We ran DFT (r2SCAN) on ordered PbS₀.₂₅Te₀.₇₅ (C2/m, #12) and found that its ρ is 7.914 g/cc, its nearest-neighbor distance averaged over all atoms is 3.124 Å, its lattice parameter a is 14.99 Å, its b lattice parameter is 4.522 Å, its c is 7.815 Å and its lattice angle β of the conventional cell is 99.94 °.